| Formula | Space group | Method | Volume [Å³/atom] |
|---|---|---|---|
| Pt8Sc | I4/mmm | PBEsol | 15 |